DFT results

We ran r2SCAN+rVV10 on an unsupported 8-cation-layer (011) slab cleaved from ferroelectric o-HfO₂ (Pca21) (polar c axis, coverage of 1 NH₃ per 37 Å² on each face) (remark: not checked against measurements; it may have no barrier to the lower form; only metastable) and found that its effective coordination number (ECN) in cation layer 1, counting from the positively polarised face is 5.8, its effective coordination number (ECN) in cation layer 2, counting from the positively polarised face is 6.9, its effective coordination number (ECN) in cation layer 3, counting from the positively polarised face is 6.4, its effective coordination number (ECN) in cation layer 4, counting from the positively polarised face is 6.5, its effective coordination number (ECN) in cation layer 5, counting from the positively polarised face is 6.4 and its effective coordination number (ECN) in cation layer 6, counting from the positively polarised face is 6.6. When oxygen vacancy, low-density amorphous InGaZnO₄, 4.75 g/cc (simulation cell of 168 atoms, sample ID 3) is calculated with HISS + transition-state theory with r2SCAN prefactors (remark: a learned potential made the glass; not checked against measurements), the log10 defect diffusivity (cm²/s), 100 °C, EF at conduction band minimum, trapping at q = 0 is -35.5, the log10 defect diffusivity (cm²/s), 200 °C, EF at conduction band minimum, trapping at q = 0 is -28.2, the log10 defect diffusivity (cm²/s), 300 °C, EF at conduction band minimum, trapping at q = 0 is -23.4 and the log10 defect diffusivity (cm²/s), 400 °C, EF at conduction band minimum, trapping at q = 0 is -20.0.